Computed values

compound & space group & theory & calculated bandgap energy [eV] & measured \\
\hline
ilmenite-type lithium metaniobate & R-3 & HSE06 & 5.50 & LiNbO3 (R3c): optical gap = 3.8 eV (single crystal, onset of fundamental absorption, approximate) \\